Y2Pt2In3 (space group C2/m), (0 0 1) slab, t_film = 20.3 Å | DFT-PBEsol | density of electronic states g(E) within roughly 0.2 eV on either side of the Fermi level 0.622 states/eV per atom
Sr2AsI, (11-20)-oriented slab, around 9 Å in thickness, indices relative to the ordered structure's axes, outermost As exchanged for P | HSEsol | theoretical bandgap 1.82 eV
chalcopyrite copper aluminum disulfide (space group I-42d), lithium substitutional on copper (Li_Cu), 1 out of 10 | DFT-HSE06 | energy of substitution -1.72 eV
Na3SmBr6 (space group R-3) | MS-B86bl | total magnetic moment per atom 0.50 μB/atom